- Ba2ZnAl (R3m), (11-20) facet, d_slab = 6.7 Å: BEEF-vdW DOS within ~0.2 eV of EF 1.171 states/eV per atom
- BaYBi (I4/mmm), (100) facet, d_slab = 9.8 Å: r2SCAN DOS within ~0.2 eV of EF 1.116 states/eV per atom
- Nb3Cu2 (I4/mmm): r2SCAN DOS within ~0.2 eV of EF 0.604 states/eV per atom
- Ni2AlP (P2_1/c), (010) facet, d_slab = 5.4 Å: r2SCAN (remark: doubtful) DOS within ~0.2 eV of EF 0.433 states/eV per atom
- Ta3WMo2 (Cmmm), (100) facet, d_slab = 9.2 Å: HSEsol+SOC (remark: doubtful) DOS within ~0.2 eV of EF 0.650 states/eV per atom
- NbPtCu (P-6m2): HSE06 DOS within ~0.2 eV of EF 0.515 states/eV per atom, Fermi-surface average of vF 6.529 10⁵ m/s
- NbIr3 (P6_3/mmc), (0001) facet, d_slab = 8.9 Å: HSEsol DOS within ~0.2 eV of EF 0.483 states/eV per atom
- YCu4As2 (P4_2/mnm), (100) facet, d_slab = 3.7 Å: PBEsol DOS within ~0.2 eV of EF 0.450 states/eV per atom
- Mn3Co2 (C2/c): r2SCAN DOS within ~0.2 eV of EF 1.295 states/eV per atom, polycrystalline shear modulus in the Voigt-Reuss-Hill approximation 156.0 GPa, isotropic Young's modulus in the Voigt–Reuss–Hill (VRH) scheme 400.1 GPa, Poisson's ratio (Voigt–Reuss–Hill average) 0.283, longitudinal wave velocity of the polycrystalline aggregate 7.460 km/s, vt (polycrystal) 4.106 km/s
- TaCu2Al (P4/mmm), (110) facet, d_slab = 8.1 Å: r2SCAN (remark: doubtful) DOS within ~0.2 eV of EF 0.511 states/eV per atom
- NbCu2 (I4/mmm), (101) facet, d_slab = 10.5 Å: PBEsol DOS within ~0.2 eV of EF 0.634 states/eV per atom
- CuZn3Ga (Cmcm): rev-vdW-DF2 DOS within ~0.2 eV of EF 0.212 states/eV per atom
- NbIr2Cu, film, in (100) orientation,, approximately 8 Å in thickness, {110}-oriented in the parent tetragonal frame, zinc in place of the outermost copper: HSEsol+SOC DOS within ~0.2 eV of EF 0.630 states/eV per atom
- Nb2Mo2CN3 (P2/m), (110) facet, d_slab = 12.7 Å: r2SCAN+rVV10 DOS within ~0.2 eV of EF 0.453 states/eV per atom
- Pt4Cu3Sn (I4/mmm), (100) facet, d_slab = 10.0 Å: r2SCAN (remark: doubtful) DOS within ~0.2 eV of EF 0.480 states/eV per atom
- Nb3Au (P4/mmm), (110) facet, d_slab = 7.1 Å: v2-sregTM DOS within ~0.2 eV of EF 0.951 states/eV per atom
- ordered W0.8Mo0.2 (I4/m), (100) facet, d_slab = 10.6 Å: r2SCAN+rVV10 DOS within ~0.2 eV of EF 0.649 states/eV per atom
- Ta2WCu, (110) film, about 9 Å thick: LDA (VWN) DOS within ~0.2 eV of EF 0.827 states/eV per atom
- IrAu8 (I4/mmm), (110) surface, 12.2 Å film: BEEF-vdW DOS within ~0.2 eV of EF 0.518 states/eV per atom
- L12 Ni3Si, (311) facet, d_slab = 7.3 Å: LDA DOS within ~0.2 eV of EF 0.922 states/eV per atom
- MgAg3, film, in (0001) orientation,, ~7 Å thick, outermost Ag replaced by Zn: BLYP (remark: doubtful) DOS within ~0.2 eV of EF 0.428 states/eV per atom
- Y2ScGa6 (P6/mmm): PBEsol DOS within ~0.2 eV of EF 0.470 states/eV per atom
- ScGeTe4 (Cmc2_1), free-standing 2D crystal, 2 ML: r2SCAN+rVV10 DOS within ~0.2 eV of EF 0.352 states/eV per atom
- Au2Ag2SnBi (I4mm), (100) facet, d_slab = 8.3 Å: LDA DOS within ~0.2 eV of EF 0.417 states/eV per atom
- Sr2O5I (C2), (001) facet, d_slab = 16.9 Å: r2SCAN DOS within ~0.2 eV of EF 0.473 states/eV per atom
- MgScGa (Pnma), (001) surface, 8.3 Å film: LDA DOS within ~0.2 eV of EF 1.106 states/eV per atom
- TaCo5 (Cmmm), (100) facet, d_slab = 7.1 Å: HSE06 DOS within ~0.2 eV of EF 0.337 states/eV per atom, spin polarization ratio near the Fermi energy 36.38 %, largest local magnetic moment (spin contribution) 2.195 μ_B
- D019 WIr3: r2SCAN+rVV10 DOS within ~0.2 eV of EF 0.510 states/eV per atom
- CeTiGe (I4/mmm): HISS DOS within ~0.2 eV of EF 0.321 states/eV per atom, spin polarization ratio near the Fermi energy 56.47 %, largest local magnetic moment (spin contribution) 1.226 μ_B
- CuIn4 (P4/nbm), (001) facet, d_slab = 11.5 Å: r2SCAN DOS within ~0.2 eV of EF 0.503 states/eV per atom
- Ti5Co (P6_3/mmc), (10-10) facet, d_slab = 9.4 Å: BEEF-vdW DOS within ~0.2 eV of EF 1.205 states/eV per atom
- Sr2CaAu (Pnma), (010) facet, d_slab = 10.3 Å: MS-PBEl DOS within ~0.2 eV of EF 0.885 states/eV per atom